DFT results

When the gas-phase reaction SiCl(CH3)3 + cyclo[CH2SiH2CH2SiH2] → Si(CH3)3(CH2SiH2CH2SiH2Cl) (second reactant: a molecular model of a carbosilane ring of two Si; surface modeled: a low-k organosilicate) is calculated with transition-state theory with Eckart tunneling on r2SCAN-D4//ωB97X-D3(BJ) (remark: not checked against measurements; another of the model's groups binds in the highest saddle, which may lie too low), the log₁₀[k∞(100 °C)/(cm³ molec⁻¹ s⁻¹)] is -43.6, the log₁₀[k∞(200 °C)/(cm³ molec⁻¹ s⁻¹)] is -37.7, the log₁₀[k∞(300 °C)/(cm³ molec⁻¹ s⁻¹)] is -33.8 and the log₁₀[k∞(400 °C)/(cm³ molec⁻¹ s⁻¹)] is -31.0.

We ran ωB97M-V/SMD//B3LYP-D4 on the first intermediate in the aqueous cleavage of the Si-O bond of SiF3-OB(OH)2 (a cluster model of borosilicate glass) by HF with H3O⁺ (3 further explicit waters, etchant at 1 mol/L, its parts already together, associative path; at this point: adduct) and found that its Si-O WBO (bond to leaving group) is 0.65, its net atomic charge of the silicon centre from intrinsic atomic orbitals is 2.07 e and its leaving-oxygen IAO charge is -0.86 e.